Computed values

| Formula | Space group | Theory | C_abs/V of a small sphere in water (400–700 nm) [μm²/μm³] | C_abs/V of a small sphere in water (700–1350 nm) [μm²/μm³] |
|---|---|---|---|---|
| Rb2TlTeS | P21/m, monoclinic | r2SCAN+rVV10 | 7.9 | 13 |
| CaCu4Sb2 | R-3m | r2SCAN meta-GGA | 12 | 5.3 |
| CaLaMgAg | F-43m, cubic | r2SCAN meta-GGA | 30 | 8.9 |
| AlB2-type NbB2 | P6/mmm | r2SCAN meta-GGA | 21 | 2.9 |